First-principles data

Task: estimate the TPSS result for a (010)-oriented surface of orthorhombic ordered Hf0.5Ti0.5O2 (space group P21212) (7.6 Å film).
Answer: computed band gap 2.74 eV
As measured, Hf0.5Ti0.5O2 (orthorhombic, Pbcn) has an optical gap of 3.42 eV (film, as deposited, indirect allowed transition, XPS Hf:Ti 0.48:0.52, optical absorption).